First-principles data

Calculations on the (100) facet of MoTi4N4 (space group I4/m, no. 87) (6.6 Å thick) with HSE06 hybrid DFT yield a D(E) averaged from about 0.2 eV below to about 0.2 eV above EF of 0.351 states/eV per atom.